At the r2SCAN+rVV10 level, an isolated N adatom on Mo(211) (remark: the slab's magnetism may be an artefact) shows a shortest interatomic distance to Mo at the equilibrium adsorption site (lowest in energy) of 1.94 Å, an elevation above the unadsorbed surface's outermost atom at the energetically lowest site of 0.74 Å, a Bader charge at the most stable site of -1.28 e and an adatom local spin magnetic moment, magnitude, by Hirshfeld analysis at the energetically most favorable site of 0.00 μ_B.